Computed values

| compound | symmetry | system | functional | remark | result |
|---|---|---|---|---|---|
| GeSi2O6 | C2/c | Al on Ge's site | r2SCAN with HSE06 band edges | further charges may be stable | number of singly occupied orbitals in the 0 charge state 1; number of singly occupied orbitals in the -1 charge state 0.00 |
| ordered BeSe0.5S0.5 | I-42d | Se(i) defect | r2SCAN with HSE06 band edges | - | number of singly occupied orbitals in the +2 charge state 0.00; number of singly occupied orbitals in the +1 charge state 1; number of singly occupied orbitals in the 0 charge state 0.00 |
| Sr3Ga2P4 | C2/c | C on P's site, site 8f at 0.16 0.08 0.58 | r2SCAN with HSE06 band edges | - | number of singly occupied orbitals in the +2 charge state 1; number of singly occupied orbitals in the +1 charge state 0.00; number of singly occupied orbitals in the 0 charge state 1; number of singly occupied orbitals in the -1 charge state 0.00 |
| 8H-silicon carbide | - | V(C) defect, 2b site (1/3, 2/3, 0.22) | r2SCAN with HSE06 band edges | - | number of singly occupied orbitals in the +2 charge state 0.00; number of singly occupied orbitals in the +1 charge state 1; number of singly occupied orbitals in the 0 charge state 0.00 |
| silicon diselenide | P21/c | B(Si) defect, Wyck. 4e, frac. coords [0.36, 0.2, 0.36] | r2SCAN+rVV10 with HSE06 band edges | - | number of singly occupied orbitals in the +1 charge state 0.00; number of singly occupied orbitals in the 0 charge state 1; number of singly occupied orbitals in the -1 charge state 0.00 |
| Er1 Na1 O2 | C2/c | O(i) defect | r2SCAN with HSE06 band edges | - | number of singly occupied orbitals in the +1 charge state 1; number of singly occupied orbitals in the 0 charge state 0.00; number of singly occupied orbitals in the -1 charge state 1; number of singly occupied orbitals in the -2 charge state 0.00 |
| In2 P2 Sr1 | P63/mmc | S(P) defect | r2SCAN+rVV10 with HSE06 band edges | further charges may be stable | number of singly occupied orbitals in the +1 charge state 0.00; number of singly occupied orbitals in the 0 charge state 1 |
| Ge1 O4 Pd1 | C2/m | Cl(O) defect, lattice site 4i, frac. coords [0.11, 0, 0.38] | r2SCAN+rVV10 with HSE06 band edges | further charges may be stable | number of singly occupied orbitals in the +1 charge state 0.00; number of singly occupied orbitals in the 0 charge state 1 |
| silver(I) tungstate | Pnnm | V(Ag) defect, Wyck. 4e, frac. coords [0, 0, 0.28] | r2SCAN with HSE06 band edges | further charges may be stable | number of singly occupied orbitals in the 0 charge state 1; number of singly occupied orbitals in the -1 charge state 0.00 |
| Ba3 S4 Sn1 Te1 | Cmcm | K(Ba) defect, 8f site, fractional coordinates 0, 0.35, 0.02 | r2SCAN+rVV10 with HSE06 band edges | further charges may be stable | number of singly occupied orbitals in the 0 charge state 1; number of singly occupied orbitals in the -1 charge state 0.00 |
| sodium tetrasulfide | I-42d | H(i) defect | r2SCAN with HSE06 band edges | - | number of singly occupied orbitals in the +1 charge state 0.00; number of singly occupied orbitals in the 0 charge state 1; number of singly occupied orbitals in the -1 charge state 0.00 |
| O6 Sn1 Sr1 Te1 | P312 | V(Sr) defect | r2SCAN with HSE06 band edges | - | number of singly occupied orbitals in the -1 charge state 1; number of singly occupied orbitals in the -2 charge state 0.00 |
| ordered In0.25Ga0.75N | Cm | V(In) defect | r2SCAN with HSE06 band edges | further charges may be stable | number of singly occupied orbitals in the +3 charge state 0.00; number of singly occupied orbitals in the +1 charge state 0.00; number of singly occupied orbitals in the 0 charge state 3; number of singly occupied orbitals in the -1 charge state 2; number of singly occupied orbitals in the -2 charge state 1 |
| LaSi2P6 | Cmc21 | C on P's site, site 4a at 0 0.16 0.72 | r2SCAN with HSE06 band edges | - | number of singly occupied orbitals in the 0 charge state 1; number of singly occupied orbitals in the -1 charge state 0.00 |
| lutetium tantalate | I41/a | Cl(O) defect | r2SCAN with HSE06 band edges | further charges may be stable | number of singly occupied orbitals in the +1 charge state 0.00; number of singly occupied orbitals in the 0 charge state 1 |
| Ba2 Ca1 O6 Pd3 | Fmmm | Pd(Ca) defect | r2SCAN with HSE06 band edges | - | number of singly occupied orbitals in the +1 charge state 1; number of singly occupied orbitals in the 0 charge state 2; number of singly occupied orbitals in the -1 charge state 1; number of singly occupied orbitals in the -2 charge state 0.00 |